At the PET-OMAD-S (machine-learned potential) level, rhombohedral HgCd3S2Se2 (R3m) (remark: without LO-TO splitting) shows an ω_max(Γ) of 280 cm⁻¹.
According to DFT-r2SCAN, Ni2Al2Ge (P-3m1) has a density of states within about 0.2 eV of the Fermi energy of 0.248 states/eV per atom.